DFT results

With LC-ωPBE-D3(BJ)/SMD//B3LYP-D4, we obtain for the aqueous cleavage of the Si-O bond of SiH-O at a corner of the cage Si4O6, whose other corners bear H (a cluster model of hydrogen silsesquioxane) by water (helped by H3PO4) (3 further explicit waters, etchant at 1 mol/L, associative path) (remark: this method missed its lab check) a ΔG_RC relative to isolated reactants (T = 25 °C) of 27.6 kJ/mol, a Gibbs free energy change at 25 °C from the separated reactants to transition state 1 (Si-O bond-forming step) of 33.8 kJ/mol, a relative Gibbs energy of intermediate 1 (adduct, 25 °C, separated reactants = 0) of 20.8 kJ/mol, a G_rel(TS2) at 25 °C (Si–O bond making, isolated reactants = 0) of 49.0 kJ/mol, a Gibbs free energy of the second intermediate (adduct) relative to the separated reactants at 25 °C of 39.4 kJ/mol and a ΔG‡ for Si-O bond cleavage via TS3 measured from the separated reactants at 25 °C of 54.2 kJ/mol.

With r2SCAN + T-matrix and Boltzmann transport, we obtain for a W atom occupying a B lattice site (W_B) in cubic BP (charge +1, 2 unpaired electrons, no free-carrier scattering, 1e20 defects/cm³) (remark: this method missed its lab check on dopants that give free carriers; leaves out scattering by the defect's spin or reorientation) a relative decrease in lattice thermal conductivity κ_L at room temperature of 78 % and a defect contribution to the thermal resistivity at room temperature of 7.3 m K/kW.

With r2SCAN ΔSCF on r2SCAN+rVV10 geometries, we obtain for a surface O atom (bonded to H and 3 La; donating an H bond to O; 0.4 Å above the adsorbate-free surface's top heavy atom) beside reacted MeOH (split into CH3O (on La) and H (on La and O)) on adsorbate-free hexagonal La2O3(0001) (coverage 0.83 per nm²) (remark: its lab check passed, but had no case like this; the substrate's O line converged slowly; other products may be lower) an O 1s initial-state shift vs. the substrate line of 1.06 eV.

With PBE0-D3(BJ), we obtain for gaseous CH2CO a carbon-hydrogen bond length of 1.08 Å, a C-C distance of 1.31 Å and a carbon-oxygen bond length of 1.16 Å.

With r2SCAN+rVV10, we obtain for wurtzite-type Al0.75Sc0.25N with zinc substituted on 2.08% and silicon on 2.08% of the cation sites (stress-free, one quasi-random Al34Sc12SiZnN48 cell) an effective number of nearest neighbors of Si of 4.0, a mean bond length at Si sites of 1.789 Å, an effective number of nearest neighbors of N of 3.8 and a mean bond length at N sites of 1.927 Å.

Calculations on the reaction O-H* + AlMe3 → O-AlMe2* + CH4 (AlMe3 = trimethylaluminium) at a full inhibitor layer of bis(dimethylamino)dimethylsilane (bound by SiMe2(NMe2)2 + H* → SiC4H12N* + C2H7N; 2.1 per nm²), less one molecule per cell, on amorphous SiO2 surface bearing 4.1 OH groups per nm² (1.45 nm² cell) with ωB97M-V//r2SCAN+rVV10 (remark: not checked against measurements; one patch of a glass that a learned potential made; the reference layer relaxed to a lower form; the slab has a lower form) yield a transition-state energy relative to the separated reactants of -0.30 eV, an activation barrier relative to the adsorbed state of 0.87 eV, a change in transition-state energy due to the inhibitor (inhibited − uninhibited, most favorable site on each) of 0.42 eV, a reaction energy to the adsorbed products, relative to the separated reactants of -2.11 eV and an overall energy change of reaction from isolated reactants to isolated products of -1.91 eV.

With r2SCAN+rVV10//rev-vdW-DF2, we obtain for Al(CH3)2(ads) on θ-CuAl2(001) (Al-term., 10.9 N/nm² preadsorbed) (1.46 nm² cell) (remark: the same calculation in rev-vdW-DF2 missed its lab check on clean surfaces; the surface itself rearranges; may include a further rebuilding of the surface) an energy of formation from Al(s), CH4(g) and H2(g) of 0.21 eV and an E_ads − E_ads(clean surface), positive if weaker of -0.54 eV.

Calculations on the reaction CHC* → CH* + C* on Mo(321) with rev-vdW-DF2 (remark: not checked against measurements) yield a reaction energy for separately adsorbed reactants and products of 0.28 eV.

With HSE06-D3(BJ)//r2SCAN+rVV10, we obtain for the reaction N-H* + Hf(NMe2)4 → N-Hf(NMe2)3* + HNMe2 (Hf(NMe2)4 = tetrakis(dimethylamido)hafnium) at a full inhibitor layer of HCOOH (bound by HCOOH + NH2* → CHO2* + NH3; 4.3 per nm²) on amorphous Si3N4 with surface densities of 4.3 NH2 and 4.3 NH per nm² (1.16 nm² cell) (remark: not checked against measurements; its edge-sharing tetrahedra may be unusually reactive; one patch of a glass that a learned potential made; the slab has a lower form) a reaction energy to the adsorbed products, relative to the separated reactants of -1.28 eV.

With PBEsol ΔSCF on r2SCAN+rVV10 geometries, we obtain for a surface O atom (bonded to 2 Al, and to Si of the adsorbate; 0.2 Å above the adsorbate-free surface's top heavy atom; one of 3 alike) beside reacted SiH2I2 (split into SiH (on O), H (on Al) and 2 × I (on Al)) on clean (0001) face of Al2O3 in the alpha phase (coverage 0.73 per nm²) (remark: its lab check passed, but had no case like this; other products may be lower) an O 1s core-electron binding energy (CEBE) from the adsorbate-free substrate's vacuum level on a scale anchored to one measured line of 536.59 eV and an O 1s chemical shift referenced to the substrate's own O 1s line of 1.13 eV.

With r2SCAN+rVV10, we obtain for the reaction N-H* + MgCp2 → N-Mg(C5H5)* + CpH (first ligand exchange) on Si(100)-2×1 saturated with coadsorbed NH2 and H (one pair per dimer, all NH2 on one side of the row) (1.18 nm² cell) (remark: its k-points omit Γ, so the gap may be too wide) a highest occupied level of the slab relative to the vacuum level before the reaction of -4.54 eV, an E_LUMO − E_vac of the slab before reaction of -3.02 eV and an ε_HOMO of the product slab relative to the vacuum level after removal of any volatile product of -4.88 eV.

Calculations on the gas-phase reaction [Al(SiMe3)3]2 → 2 Al(SiMe3)3 with a collision-limit estimate on r2SCAN-D4//PBE0-D3(BJ) (remark: not checked against measurements) yield a log10 of an upper bound on the high-pressure rate constant in s⁻¹ at 200 °C of 9.7 and a log10 of an upper bound on the high-pressure rate constant in s⁻¹ at 300 °C of 12.2.